Calculated properties

formula & method & remark & reaction energy for dissociation at 0 K [eV] \\
\hline
the gas-phase dissociation TeH(NHMe)⁻ (in loosely held pieces) → Te(NHMe) + H⁻ & ωB97M-V//ωB97X-D3(BJ) & not checked against measurements & 2.30 \\
Fe(CO)$_{4}$⁺ + C$_{2}$H$_{4}$ dissociation channel of isolated Fe(C$_{2}$H$_{4}$)(CO)$_{4}$⁺ & ωB97M-V//ωB97X-D3(BJ) & not checked against measurements; far from the other functionals; the double hybrid and the other functionals disagree; a ground state's spin is unsure & 0.94 \\
gas-phase dissociation SnCl2(OEt)⁻ → SnCl2⁻ + OEt & ωB97M-V//ωB97X-D3(BJ) & not checked against measurements; a structure keeps a stray imaginary mode & 3.50 \\
the gas-phase dissociation Se(OH)(OiPr)⁺ → Se(OiPr)⁺ + OH & ωB97M-V//ωB97X-D3(BJ) & not checked against measurements; the ion is at best metastable & 3.01 \\